Computed values

crystal, symmetry, case, method, surface energy σ [J/m²]
O4 Sb1 Sc1, P2/c, (110) face, DFT-r2SCAN, 1.50